Task: estimate the transition-state theory on ωB97M-V//r²SCAN+rVV10 result for the reaction O-Co(MeCp)* + H2O → O-Co(OH)* + MeCpH (co-reactant's ligand exchange; following O-H* + Co(MeCp)2 → O-Co(MeCp)* + MeCpH; the grafted Co is bonded to one O and one OH of the surface) on α-cristobalite SiO₂(101) with 4.9 single Si-OH groups per nm² (1.63 nm² simulation cell) (remark: r2SCAN+rVV10 missed its lab check on barriers; a higher saddle may lie on the way; a spin crossing wasn't calculated; the products lie above the transition state; the reference surface relaxed to a lower form).
Answer: log10 r (r in s⁻¹ per free site), from the gas phase at 1 Torr and 100 °C -5.9, log10 r (r in s⁻¹ per free site), from the gas phase at 1 Torr and 200 °C -4.4, log10 r (r in s⁻¹ per free site), from the gas phase at 1 Torr and 300 °C -3.3, log10 r (r in s⁻¹ per free site), from the gas phase at 1 Torr and 400 °C -2.6, lg(k/s⁻¹), adsorbed state → TS, at 100 °C 0.1 and lg(k/s⁻¹), adsorbed state → TS, at 200 °C 2.8